Calculated properties

crystal, space group, case, theory, remark, result
cubic Co7Fe, Fm-3m, -, DFT-PBEsol, -, D(E) averaged from about 0.4 eV below to about 0.4 eV above E_F 1.132 states/eV per atom; spin polarization around the Fermi energy -48.36 %; max. atomic spin moment m_s 2.530 μ_B
hexagonal Fe3Ge2La, P6_3/mmc, "neutral interstitial oxygen (O_i), 36-atom simulation cell", r2SCAN+rVV10, doubtful: the cell's symmetry or starting geometry may have kept it from a lower structure, D(E) averaged from about 0.4 eV below to about 0.4 eV above E_F 0.587 states/eV per atom
monoclinic Al2Si2Sr3, C2/m, -, r2SCAN+SOC, -, D(E) averaged from about 0.4 eV below to about 0.4 eV above E_F 0.288 states/eV per atom
monoclinic OTi5, C2/c, "neutral interstitial nitrogen (N_i), 36-atom simulation cell", r2SCAN+D3(BJ)-ATM, -, D(E) averaged from about 0.4 eV below to about 0.4 eV above E_F 0.723 states/eV per atom
GdNi7O12, Im-3, "Ge substituting for Ni (6-fold site), 1 in 14", DFT-r2SCAN, -, D(E) averaged from about 0.4 eV below to about 0.4 eV above E_F 0.346 states/eV per atom; spin polarization around the Fermi energy -13.65 %; net spin magnetization integrated over the cell 26.94 μ_B; max. atomic spin moment m_s 6.753 μ_B
PtPdAgAl, P4mm, "Ge substituting for Al, 1 in 8", DFT-HSE06, -, D(E) averaged from about 0.4 eV below to about 0.4 eV above E_F 0.228 states/eV per atom
triclinic Mn2RhSe4, P1, "neutral interstitial hydrogen (H_i), 35-atom simulation cell", r2SCAN+rVV10, -, D(E) averaged from about 0.4 eV below to about 0.4 eV above E_F 0.346 states/eV per atom; spin polarization around the Fermi energy -33.55 %; net spin magnetization integrated over the cell 3.601 μ_B; max. atomic spin moment m_s 4.293 μ_B
SbSe4Ti, -, free-standing 2D crystal, DFT-r2SCAN, -, D(E) averaged from about 0.4 eV below to about 0.4 eV above E_F 0.305 states/eV per atom
tetragonal CoCuPdPt, P4mm, -, DFT-PBEsol, -, D(E) averaged from about 0.4 eV below to about 0.4 eV above E_F 0.877 states/eV per atom; spin polarization around the Fermi energy -47.45 %; max. atomic spin moment m_s 1.984 μ_B
W2CoPt5, Amm2, -, DFT-r2SCAN, -, D(E) averaged from about 0.4 eV below to about 0.4 eV above E_F 0.731 states/eV per atom
SrCa2Cu2, P4/mbm, -, DFT-r2SCAN, -, D(E) averaged from about 0.4 eV below to about 0.4 eV above E_F 0.678 states/eV per atom
trigonal N3TaW2, P3m1, "neutral tungsten vacancy (V_W) (site 1 of 4), 48-atom simulation cell", DFT-PBEsol, -, D(E) averaged from about 0.4 eV below to about 0.4 eV above E_F 0.502 states/eV per atom
tetragonal CoRh3Ti4, P4/mmm, "zirconium incorporated on the titanium sublattice (Zr_Ti) (13-fold site), site fraction 1/16", DFT-PBEsol, -, D(E) averaged from about 0.4 eV below to about 0.4 eV above E_F 1.120 states/eV per atom; spin polarization around the Fermi energy 2.63 %; max. atomic spin moment m_s 0.670 μ_B
TaNb4Ga3, C2/c, "neutral Ta vacancy, 32-atom cell", r2SCAN+SOC, -, D(E) averaged from about 0.4 eV below to about 0.4 eV above E_F 0.595 states/eV per atom
Ta2VW3, P4/mmm, "neutral V-on-Ta antisite, 24-atom cell", DFT-r2SCAN, -, D(E) averaged from about 0.4 eV below to about 0.4 eV above E_F 0.800 states/eV per atom
Mg4Ag4Zn7Ga, C2, far pair, DFT-r2SCAN, -, D(E) averaged from about 0.4 eV below to about 0.4 eV above E_F 0.280 states/eV per atom